Crystal, Symmetry, System, Method, Strain normal to the (001) plane [%]
Sn2Ge5Si, I-42m, (001) in-plane biaxial strain of +1%, GGA-PBEsol, -0.854
chalcopyrite copper aluminum diselenide, -, (001) in-plane biaxial strain of +1.5%, GGA-PBEsol, -1.898
V3Fe3Co2, P-4m2, +0.5% biaxial strain in the (001) plane, GGA-PBEsol, -0.510
chalcopyrite MgSiN2, I-42d, +1.5% biaxial strain in the (001) plane, GGA-PBE, -2.308
Pd3YGe, P4mm, (001) in-plane biaxial strain of +1%, GGA-PBEsol, -1.063
SrSbP, P4/nmm, (001) in-plane biaxial strain of +2.4%, r²SCAN, -0.435
In5N2P2As, I-4m2, -1% biaxial strain in the (001) plane, GGA-PBEsol, 1.267
HgCdSe2, P-4m2, (001) in-plane biaxial strain of -1.5%, GGA-PBE, 2.105
YCrO4, I41/a, -2% biaxial strain in the (001) plane, GGA-PBE, 2.063
Ba2Mn2Sb3Bi, I4mm, (001) in-plane biaxial strain of -1.5%, GGA-PBE, 1.359
In5Sb3As2, I-4m2, (001) in-plane biaxial strain of -0.75%, GGA-PBE, 0.784
PbLi2NAs, P4/mmm, (001) in-plane biaxial strain of -1%, GGA-PBE, 0.489
Ga5PAs4, I-4, -1.5% biaxial strain in the (001) plane, GGA-PBE, 1.249
Ru4RbO8, I4/m, (001) in-plane biaxial strain of +3.6%, GGA-PBEsol, -1.794
thiogallate-type cadmium aluminum selenide, -, (001) in-plane biaxial strain of +2.4%, GGA-PBEsol, -2.930
RhLaGe3, I4mm, (001) in-plane biaxial strain of +1%, r²SCAN, -0.874
BST50, P4/mmm, (001) in-plane biaxial strain of +1.5%, LDA, -0.909
TiW2GeSi5, I4mm, (001) in-plane biaxial strain of +3%, GGA-PBEsol, -1.213
Ti2ZrPb3O9, Pm, (001) in-plane biaxial strain of +1.5%, GGA-PBEsol, -1.159
MoWO6, P4/mmm, +1% biaxial strain in the (001) plane, GGA-PBE, -0.151
PbZrBa2O6, P4/mmm, (001) in-plane biaxial strain of +1.2%, GGA-PBEsol, -0.639
SnPbSeTe, P4/mmm, (001) in-plane biaxial strain of +2.4%, GGA-PBE, -0.357
BaYAgCuO5, P4mm, -1% biaxial strain in the (001) plane, GGA-PBE, 1.335
defect chalcopyrite mercury thiogallate, -, (001) in-plane biaxial strain of +1.5%, GGA-PBEsol, -1.725
Cd2Zr, I4/mmm, (001) in-plane biaxial strain of +3%, GGA-PBEsol, -3.530
SiGe3, P-4m2, (001) in-plane biaxial strain of +3.6%, GGA-PBEsol, -3.028
tetragonal strontium zirconate, -, (001) in-plane biaxial strain of -2.4%, GGA-PBEsol, 1.351
GeSc2Se2Te2, Imm2, (001) in-plane biaxial strain of -1%, LDA, 0.223
Fe6CoPt, P4/mmm, +2% biaxial strain in the (001) plane, GGA-PBEsol, -2.576
Na2Zn2SiSe, P4mm, -1.5% biaxial strain in the (001) plane, GGA-PBEsol, 0.947
NiGaZn2, P4/mmm, +1.5% biaxial strain in the (001) plane, GGA-PBE, -2.387
SnGe, I-4m2, (001) in-plane biaxial strain of +2.4%, r²SCAN, -2.109